Computed values

crystal	system	functional	remark	E$_{m}$ of the substitutional Te–Rh vacancy pair along [-101] [eV]	E$_{m}$ of the substitutional Te–Rh vacancy pair along [1-21] [eV]
Te diffusion along the Rh(111)/Al-terminated α-Al$_{2}$O$_{3}$(0001) coincidence interface	commensurate 3:1 interface supercell, rotated 30°, Al$_{2}$O$_{3}$ strained -2.2%/-2.2%	r2SCAN	this method missed its lab check; an idealized interface; the cell's two interfaces act on each other across the thin layer	1.95	1.95